{"formula": "boron incorporated at one Si lattice site 4.1 Å beneath the NbSi2(10-12) surface (Si-terminated)", "xc": "BEEF-vdW on rescaled rev-vdW-DF2 geometries", "remark": "the same calculation in rev-vdW-DF2 missed its lab check on pure metals", "B-on-Si defect formation energy E_f (chemical potentials: gas-phase BH3 − 3/2 H2 for B, elemental solid for Si) [eV]": 0.80}
{"formula": "one Sb atom filling a single Si vacancy 4.9 Å beneath the Ni/Si-terminated (111) facet of NiSi", "case": "lattice constants ordered b < a < c", "xc": "BEEF-vdW on rescaled rev-vdW-DF2 geometries", "remark": "the same calculation in rev-vdW-DF2 missed its lab check on pure metals", "Sb-on-Si defect formation energy E_f (chemical potentials: gas-phase SbH3 − 3/2 H2 for Sb, elemental solid for Si) [eV]": 0.07}
{"formula": "Ge_Mo defect 2.4 Å beneath the Si-terminated (110) surface of Mo3Si", "xc": "r2SCAN+rVV10 on rescaled rev-vdW-DF2 geometries", "remark": "the same calculation in rev-vdW-DF2 missed its lab check on pure metals", "substitution energy of Ge for Mo relative to bulk Ge and bulk Mo [eV]": 1.85, "E_segr from a like site at 4.1 Å depth to this site (negative if exothermic) [eV]": 0.03}
{"formula": "single cobalt atom substituted into the aluminum lattice 2.4 Å beneath the (111) face", "xc": "BEEF-vdW on rescaled rev-vdW-DF2 geometries", "remark": "the same calculation in rev-vdW-DF2 missed its lab check on pure metals; a lower magnetic state may have been missed", "substitution energy E_sub (Co from FM bulk Co, Al to bulk Al) [eV]": -0.50}